compound; system; theory; result
gaseous CF3OH; name: trifluoromethanol; ωB97M-V without VV10//ωB97X-D3(BJ); "dipole moment 1.94 D; mean static electronic polarizability 3.41 Å³"
gaseous Tl(Me)3; from the crystal with space group P-1; rev-vdW-DF2; "dipole moment 0.01 D; mean Tl-C bond length 2.246 Å"
gaseous RhH(CO)3; name: tricarbonylhydridorhodium; ωB97M-V without VV10//ωB97X-D3(BJ); dipole moment 0.82 D
gaseous MgHCl; -; PBE0-D3(BJ); "dipole moment 1.58 D; HOMO energy -8.28 eV; calculated HOMO-LUMO gap 7.23 eV; zero-point energy 16.6 kJ/mol; standard entropy at 298 K 240 J/(mol K); harmonic wavenumber of the strongest infrared band 318 cm-1"
Mg + Ti system (two neutral atoms in free space); lowest state identified, negative values mean the titanium end is negative; scalar-relativistic r2SCAN; "dipole moment (1.6 Å apart) 0.96 D; dipole moment (1.8 Å apart) 2.29 D; dipole moment (2 Å apart) 0.96 D; dipole moment (2.2 Å apart) 0.48 D; dipole moment (2.4 Å apart) 0.52 D; dipole moment (2.6 Å apart) 0.59 D"
Ti + Zn system (two neutral atoms in free space); lowest state identified, negative values mean the zinc end is negative; scalar-relativistic r2SCAN; "dipole moment (1.1 Å apart) -5.42 D; dipole moment (1.2 Å apart) -5.25 D; dipole moment (1.3 Å apart) -5.03 D; dipole moment (1.4 Å apart) -1.60 D; dipole moment (1.5 Å apart) -1.64 D; dipole moment (1.6 Å apart) -1.54 D"
gaseous ZrCp2Cl2; -; PBE0-D3(BJ); "dipole moment 4.56 D; HOMO energy -6.99 eV; calculated HOMO-LUMO gap 5.20 eV; zero-point energy 452.9 kJ/mol; standard entropy at 298 K 470 J/(mol K); harmonic wavenumber of the strongest infrared band 831 cm-1"
gaseous W(CH3N(CH3)NH)Cl4; -; ωB97X-D3(BJ); dipole moment 8.11 D